Calculations on the Bi2SnTe4(10-17) surface in R-3m (half a plane of Bi2SnTe2 termination above Te) with r2SCAN+rVV10 yield an outer atoms move out from slab middle (Te) of 0.00 Å, an outer atoms move out from slab middle (Bi) of -0.34 Å and an outer atoms move out from slab middle (Sn) of -0.15 Å. Calculations on the Ag3VSe2S2(010) surface in Cmm2 (half a plane of Ag termination above S) with r2SCAN+rVV10 yield a surface energy of 0.30 J/m2. Calculations on the NbV3O10(102) surface in P-4m2 (2 O (out of VO3) termination above V, O (out of VO), NbO (out of NbO3) and 2 O, from the bulk band edges) with r2SCAN+rVV10 yield an electron affinity of 5.79 eV. Calculations on N replacing S in NaErS2 in R-3m (in the growth that favours it most) with r2SCAN with HSE06 band edges yield a formation energy with Fermi level in mid gap of 1.44 eV. With r2SCAN, we obtain for the SrLu2O4(001) surface in Pnma (O termination above O and Sr) a filled surface states above valence top of 0.29 eV, an empty surface states below conduction bottom of 0.64 eV and a tensile surface stress averaged over directions of -0.3 N/m. Calculations on C replacing N in K-phase YSiO2N in C2/c (site 8f at 0.04 0.05 0.87, in the growth that favours it most) with r2SCAN with HSE06 band edges (remark: By its imaginary polar vibration the perfect crystal would distort at 0 K, and these numbers are for the undistorted form) yield a formation energy with Fermi level in mid gap of 2.43 eV. With r2SCAN, we obtain for the TbAuIn(11-21) surface in P-62m (2 Au termination above 2 Tb) a work function of 3.60 eV. Calculations on a self-trapped electron polaron in ordered W0.5Mo0.5Se2 in Cmm2 with r2SCAN+rVV10 (remark: no self-trapped carrier was found) yield a trapping energy of 0.00 eV.